First-principles data

| Formula | Symmetry | Case | observed | Functional | Remark | Result |
|---|---|---|---|---|---|---|
| BaSr3Ni4Si4 | I4mm | +0.75% biaxial strain in the (100) plane | - | r2SCAN | - | electronic density of states near the Fermi level (within about 0.4 eV) 0.653 states/eV per atom; E_strained − E_unstrained 0.534 meV per atom; mean in-plane normal stress in the tension-positive convention 0.459 GPa |
| TaVB4 | P6/mmm | 1 + 1 superlattice | - | vdW-DF-cx | - | electronic density of states near the Fermi level (within about 0.4 eV) 0.393 states/eV per atom |
| Y3NiAl4 | Im-3m | - | - | LAK | - | electronic density of states near the Fermi level (within about 0.4 eV) 0.727 states/eV per atom |
| Sc3Se2S | Cmcm | - | - | WC | - | electronic density of states near the Fermi level (within about 0.4 eV) 0.681 states/eV per atom |
| Ca6AgAuAl4 | I4/mmm, tetragonal | in the Ca6AgAuIn4 lattice | - | SOGGA | - | electronic density of states near the Fermi level (within about 0.4 eV) 0.553 states/eV per atom |
| Ta3S2 | I4/mmm, tetragonal | - | - | r²SCAN+rVV10+SOC | - | electronic density of states near the Fermi level (within about 0.4 eV) 0.504 states/eV per atom |
| Pd6AgAu3Sb2 | Cm, monoclinic | - | - | r2SCAN | doubtful: it relaxed to a cell whose proportions differ from the given one's by over 8% | electronic density of states near the Fermi level (within about 0.4 eV) 0.399 states/eV per atom; modulus of rigidity (Hill average) 24.63 GPa; isotropic Young's modulus in the Voigt–Reuss–Hill (VRH) scheme 69.77 GPa; νH 0.416; polycrystalline longitudinal sound velocity 3.639 km s⁻¹; aggregate shear-wave velocity VS 1.379 km s⁻¹ |
| Sc6AsPS4 | C2/m, monoclinic | - | - | HSE06 | - | electronic density of states near the Fermi level (within about 0.4 eV) 0.357 states/eV per atom |
| ordered Sn0.25Ge0.75Pb2 | P3m1, trigonal | - | - | rSCAN | - | electronic density of states near the Fermi level (within about 0.4 eV) 0.226 states/eV per atom |
| RhSn2 | Fm-3m | - | - | r2SCAN | doubtful | electronic density of states near the Fermi level (within about 0.4 eV) 0.416 states/eV per atom |
| HfTi5Mo2Ga4 | C2/m, monoclinic | - | - | PBEsol | - | electronic density of states near the Fermi level (within about 0.4 eV) 0.587 states/eV per atom |
| MgY3O | Pm-3m | - | - | BEEF-vdW | - | electronic density of states near the Fermi level (within about 0.4 eV) 0.726 states/eV per atom |
| Sr4Mn4SnGe3 | I4mm, tetragonal | - | - | HSE06 | not the ground state | electronic density of states near the Fermi level (within about 0.4 eV) 0.255 states/eV per atom; spin polarization near the Fermi level -33.79 %; largest local spin magnetic moment μ_spin 4.554 Bohr magnetons |
| HfZr2C2 | C2/m, monoclinic | - | - | r²SCAN+SOC | - | electronic density of states near the Fermi level (within about 0.4 eV) 0.412 states/eV per atom |
| Sc2CoNi5B4 | Cmmm, orthorhombic | - | - | HSE06 | - | electronic density of states near the Fermi level (within about 0.4 eV) 0.334 states/eV per atom; Γ-point frequency of the computational cell's topmost phonon branch 701.4 cm-1 |
| Nb11Ni | Immm | - | - | HSE06 | - | electronic density of states near the Fermi level (within about 0.4 eV) 0.813 states/eV per atom |
| LaScPt2Zn | F222, orthorhombic | - | - | OFR2 | - | electronic density of states near the Fermi level (within about 0.4 eV) 0.681 states/eV per atom |
| Mg2CaBN3 | P6_3/mmc, hexagonal | (0001) biaxial strain, ε = -1.5% | - | SOGGA | - | electronic density of states near the Fermi level (within about 0.4 eV) 0.200 states/eV per atom; E_strained − E_unstrained 4.118 meV per atom; mean in-plane normal stress in the tension-positive convention -3.062 GPa |
| SnPt2S2Te4 | C2/m, monoclinic | - | - | r²SCAN+rVV10 | - | electronic density of states near the Fermi level (within about 0.4 eV) 0.239 states/eV per atom |
| Eu2O2S | P-3m1, trigonal | - | - | PBEsol | - | electronic density of states near the Fermi level (within about 0.4 eV) 2.013 states/eV per atom; spin polarization near the Fermi level 99.83 %; largest local spin magnetic moment μ_spin 6.099 Bohr magnetons |
| MnO (manganese monoxide) | R3m, rhombohedral | in the CoO lattice | unstrained MnO (Fm-3m): ordered moment = 5 μB (for Mn, neutron diffraction) | PBEsol+SOC | - | electronic density of states near the Fermi level (within about 0.4 eV) 0.313 states/eV per atom; largest local spin magnetic moment μ_spin 3.728 Bohr magnetons; maximum magnitude of the site-projected orbital moment 0.002 Bohr magnetons |
| Sn7Pb | P-43m, cubic | - | - | SG4 | - | electronic density of states near the Fermi level (within about 0.4 eV) 0.118 states/eV per atom; modulus of rigidity (Hill average) 19.12 GPa; isotropic Young's modulus in the Voigt–Reuss–Hill (VRH) scheme 49.48 GPa; Γ-point frequency of the computational cell's topmost phonon branch 178.5 cm-1; alloy formation energy referenced to the Fd-3m phases of tin and lead 12.15 meV per atom; νH 0.294 |
| ordered Hf0.5Zr0.5Cr2 | F-43m, cubic | - | - | SG4 | - | electronic density of states near the Fermi level (within about 0.4 eV) 0.779 states/eV per atom |
| Sn3Sb2Se6 | P-31m, trigonal | - | - | HSE06 | - | electronic density of states near the Fermi level (within about 0.4 eV) 0.098 states/eV per atom |